According to transition-state theory on r2SCAN-D4//PBE0-D3(BJ), the gas-phase reaction Sc(OiPr)3 → ScH(OiPr)2 + Me2CO (remark: not checked against measurements; the saddle lies below the separated products; a lower saddle may have been missed) has a log10 of the high-pressure rate constant in s⁻¹ (200 °C) of -6.6, a log10 of the high-pressure rate constant in s⁻¹ (300 °C) of -2.1 and a log10 of the high-pressure rate constant in s⁻¹ (400 °C) of 1.1.
At the transition-state theory on CCSD(T)//PBE0-D3(BJ) level, the gas-phase reaction Hf(vinyl)(OMe)3 → HfH(OMe)3 + C2H2 (remark: not checked against measurements) shows a log10 of the high-pressure rate constant in s⁻¹ (200 °C) of -9.6, a log10 of the high-pressure rate constant in s⁻¹ (300 °C) of -5.6 and a log10 of the high-pressure rate constant in s⁻¹ (400 °C) of -2.7.
At the transition-state theory on ωB97M(2)//PBE0-D3(BJ) level, the gas-phase reaction Bi(NMe2)3 → BiH(NMe2)2 + MeN=CH2 (remark: not checked against measurements) shows a log10 of the high-pressure rate constant in s⁻¹ (200 °C) of -10.2, a log10 of the high-pressure rate constant in s⁻¹ (300 °C) of -6.1 and a log10 of the high-pressure rate constant in s⁻¹ (400 °C) of -3.1.
According to transition-state theory on ωB97M(2)//PBE0-D3(BJ), the gas-phase reaction Zn(OMe)2 → ZnH(OMe) + HCHO (remark: not checked against measurements) has a log10 of the high-pressure rate constant in s⁻¹ (200 °C) of -5.0, a log10 of the high-pressure rate constant in s⁻¹ (300 °C) of -1.8 and a log10 of the high-pressure rate constant in s⁻¹ (400 °C) of 0.4.
According to transition-state theory on ωB97M(2)//PBE0-D3(BJ), the gas-phase reaction WO(OiPr)4 → W(O)H(OiPr)3 + Me2CO (remark: not checked against measurements) has a log10 of the high-pressure rate constant in s⁻¹ (200 °C) of -6.3, a log10 of the high-pressure rate constant in s⁻¹ (300 °C) of -2.8 and a log10 of the high-pressure rate constant in s⁻¹ (400 °C) of -0.4.
At the transition-state theory on CCSD(T)//PBE0-D3(BJ) level, the gas-phase reaction GaH2(vinyl) → GaH3 + C2H2 (remark: not checked against measurements) shows a log10 of the high-pressure rate constant in s⁻¹ (200 °C) of -9.9, a log10 of the high-pressure rate constant in s⁻¹ (300 °C) of -5.8 and a log10 of the high-pressure rate constant in s⁻¹ (400 °C) of -3.0.
At the transition-state theory on CCSD(T)//PBE0-D3(BJ) level, the gas-phase reaction GaH2(OiPr) → GaH + iPrOH (remark: not checked against measurements) shows a log10 of the high-pressure rate constant in s⁻¹ (200 °C) of -12.4, a log10 of the high-pressure rate constant in s⁻¹ (300 °C) of -7.8 and a log10 of the high-pressure rate constant in s⁻¹ (400 °C) of -4.6.
At the transition-state theory on ωB97M(2)//PBE0-D3(BJ) level, the gas-phase reaction PH2(OEt) → PH3 + MeCHO (remark: not checked against measurements) shows a log10 of the high-pressure rate constant in s⁻¹ (200 °C) of -23.0, a log10 of the high-pressure rate constant in s⁻¹ (300 °C) of -16.6 and a log10 of the high-pressure rate constant in s⁻¹ (400 °C) of -12.1.
At the transition-state theory on CCSD(T)//PBE0-D3(BJ) level, the gas-phase reaction Mg(vinyl)2 → MgH(vinyl) + C2H2 (remark: not checked against measurements) shows a log10 of the high-pressure rate constant in s⁻¹ (200 °C) of -8.8, a log10 of the high-pressure rate constant in s⁻¹ (300 °C) of -4.9 and a log10 of the high-pressure rate constant in s⁻¹ (400 °C) of -2.2.
At the transition-state theory on CCSD(T)//PBE0-D3(BJ) level, the gas-phase reaction Hf(OMe)3(OiPr) → HfH(OMe)3 + Me2CO (remark: not checked against measurements; the saddle lies below the separated products) shows a log10 of the high-pressure rate constant in s⁻¹ (200 °C) of -8.8, a log10 of the high-pressure rate constant in s⁻¹ (300 °C) of -4.9 and a log10 of the high-pressure rate constant in s⁻¹ (400 °C) of -2.2.
At the transition-state theory on PBE0-D3(BJ) level, the gas-phase reaction Sc(NEtMe)3 → ScH(NEtMe)2 + MeN=CHMe (remark: not checked against measurements; the saddle lies below the separated products) shows a log10 of the high-pressure rate constant in s⁻¹ (200 °C) of -0.9, a log10 of the high-pressure rate constant in s⁻¹ (300 °C) of 2.8 and a log10 of the high-pressure rate constant in s⁻¹ (400 °C) of 5.4.
According to transition-state theory on PBE0-D3(BJ), the gas-phase reaction Si(nPr)(OMe)3 → SiH(OMe)3 + propene (remark: not checked against measurements) has a log10 of the high-pressure rate constant in s⁻¹ (200 °C) of -22.7, a log10 of the high-pressure rate constant in s⁻¹ (300 °C) of -16.5 and a log10 of the high-pressure rate constant in s⁻¹ (400 °C) of -12.1.
At the transition-state theory on r2SCAN-D4//PBE0-D3(BJ) level, the gas-phase reaction BCl2(OEt) → BHCl2 + MeCHO (remark: not checked against measurements) shows a log10 of the high-pressure rate constant in s⁻¹ (200 °C) of -12.0, a log10 of the high-pressure rate constant in s⁻¹ (300 °C) of -7.6 and a log10 of the high-pressure rate constant in s⁻¹ (400 °C) of -4.5.
At the transition-state theory on r2SCAN-D4//PBE0-D3(BJ) level, the gas-phase reaction GaH2(OtBu) → GaH + tBuOH (remark: not checked against measurements) shows a log10 of the high-pressure rate constant in s⁻¹ (200 °C) of -10.1, a log10 of the high-pressure rate constant in s⁻¹ (300 °C) of -5.9 and a log10 of the high-pressure rate constant in s⁻¹ (400 °C) of -3.0.
At the transition-state theory on r2SCAN-D4//PBE0-D3(BJ) level, the gas-phase reaction BMe2(NHtBu) → BMe2(NH2) + Me2C=CH2 (remark: not checked against measurements) shows a log10 of the high-pressure rate constant in s⁻¹ (200 °C) of -20.0, a log10 of the high-pressure rate constant in s⁻¹ (300 °C) of -14.1 and a log10 of the high-pressure rate constant in s⁻¹ (400 °C) of -9.9.
At the transition-state theory on ωB97M-V//PBE0-D3(BJ) level, the gas-phase reaction NiHF → Ni + HF (remark: not checked against measurements) shows a log10 of the high-pressure rate constant in s⁻¹ (200 °C) of -8.9, a log10 of the high-pressure rate constant in s⁻¹ (300 °C) of -5.0 and a log10 of the high-pressure rate constant in s⁻¹ (400 °C) of -2.3.
At the transition-state theory on ωB97M-V//PBE0-D3(BJ) level, the gas-phase reaction Te(OiPr)2 → Te(OH)(OiPr) + propene (remark: not checked against measurements) shows a log10 of the high-pressure rate constant in s⁻¹ (200 °C) of -12.6, a log10 of the high-pressure rate constant in s⁻¹ (300 °C) of -7.9 and a log10 of the high-pressure rate constant in s⁻¹ (400 °C) of -4.6.
According to transition-state theory on r2SCAN-D4//ωB97M-V, the gas-phase reaction W(OtBu)6 → W(OH)(OtBu)5 + Me2C=CH2 (remark: not checked against measurements) has a log10 of the high-pressure rate constant in s⁻¹ (200 °C) of -6.5, a log10 of the high-pressure rate constant in s⁻¹ (300 °C) of -3.0 and a log10 of the high-pressure rate constant in s⁻¹ (400 °C) of -0.6.
According to transition-state theory on CCSD(T)//PBE0-D3(BJ), the gas-phase reaction Hf(NEt2)(OMe)3 → HfH(OMe)3 + EtN=CHMe (remark: not checked against measurements; the saddle lies below the separated products) has a log10 of the high-pressure rate constant in s⁻¹ (200 °C) of -6.2, a log10 of the high-pressure rate constant in s⁻¹ (300 °C) of -2.8 and a log10 of the high-pressure rate constant in s⁻¹ (400 °C) of -0.5.
At the transition-state theory on CCSD(T)//PBE0-D3(BJ) level, the gas-phase reaction Hf(OMe)3(OEt) → Hf(OH)(OMe)3 + C2H4 (remark: not checked against measurements) shows a log10 of the high-pressure rate constant in s⁻¹ (200 °C) of -17.4, a log10 of the high-pressure rate constant in s⁻¹ (300 °C) of -11.9 and a log10 of the high-pressure rate constant in s⁻¹ (400 °C) of -8.0.
According to transition-state theory on PBE0-D3(BJ), the gas-phase reaction AsH2(NiPr2) → AsH3 + iPrN=CMe2 (remark: not checked against measurements) has a log10 of the high-pressure rate constant in s⁻¹ (200 °C) of -13.1, a log10 of the high-pressure rate constant in s⁻¹ (300 °C) of -8.5 and a log10 of the high-pressure rate constant in s⁻¹ (400 °C) of -5.2.
According to transition-state theory on r2SCAN-D4//PBE0-D3(BJ), the gas-phase reaction W(NMe2)5 → WH(NMe2)4 + MeN=CH2 (remark: not checked against measurements; the saddle lies below the separated products) has a log10 of the high-pressure rate constant in s⁻¹ (200 °C) of -0.4, a log10 of the high-pressure rate constant in s⁻¹ (300 °C) of 2.1 and a log10 of the high-pressure rate constant in s⁻¹ (400 °C) of 3.8.
According to transition-state theory on CCSD(T)//PBE0-D3(BJ), the gas-phase reaction SiF3(NHiPr) → SiF3(NH2) + propene (remark: not checked against measurements) has a log10 of the high-pressure rate constant in s⁻¹ (200 °C) of -20.6, a log10 of the high-pressure rate constant in s⁻¹ (300 °C) of -14.7 and a log10 of the high-pressure rate constant in s⁻¹ (400 °C) of -10.5.
At the transition-state theory on PBE0-D3(BJ) level, the gas-phase reaction Ca(OtBu)2 → Ca(OH)(OtBu) + Me2C=CH2 (remark: not checked against measurements) shows a log10 of the high-pressure rate constant in s⁻¹ (200 °C) of -15.3, a log10 of the high-pressure rate constant in s⁻¹ (300 °C) of -10.3 and a log10 of the high-pressure rate constant in s⁻¹ (400 °C) of -6.7.